DFT results

When tetragonal CsCdIn2As3 (P42/mmc, #131) is calculated with r2SCAN, the formation energy is -0.47 eV per atom.